{"compound": "InGa2AlO6", "space_group": "Pna21", "method": "r2SCAN+rVV10, averaged at 300 K", "average hole effective mass [m₀]": 7.66}